H2* → 2 H* on aluminum/cobalt-terminated CoAl(110) precovered with 7.7 chlorine atoms per square nanometre, surface cell area 0.91 nm² by optB88-vdW//rev-vdW-DF2 (remark: the same calculation in rev-vdW-DF2 missed its lab check on clean surfaces' barriers; it may split as it lands; the program warned about an electronic state) -> forward barrier Ea,fwd, referenced to the adsorbed reactant 1.31 eV
SiCl4 adsorbed on the Ni/Si-terminated (111) surface of NiSi at an acetylacetonate precoverage of 1.9 nm⁻², 1.54 nm² cell, acac: acetylacetonate by r2SCAN+rVV10//rev-vdW-DF2 (remark: the same calculation in rev-vdW-DF2 missed its lab check on clean surfaces) -> binding energy to the surface (negative if bound) -0.54 eV